surface reaction Al(CH3)2(ads) + WCl5(ads) → Al(CH3)2Cl(ads) + WCl4(ads) on W(110); RPBE//rev-vdW-DF2 (remark: close to its periodic image, so may depend on the cell's size; only an estimate, as no saddle converged; further bonds break past the saddle); activation barrier from reactants adsorbed at infinite separation 0.31 eV